Computed values

Hg<sub>3</sub>Tl<sub>2</sub>S<sub>4</sub> (C2/c), r2SCAN+rVV10 optimized structure by G₀W₀@r²SCAN -> calculated direct band gap 2.62 eV